We ran GFN1-xTB (tight binding) on triclinic Ga<sub>5</sub>NPAs<sub>3</sub> [P1, No. 1] (Cm order with 42% unlike pairs) and found that its cell volume per atom is 21 Å³/atom.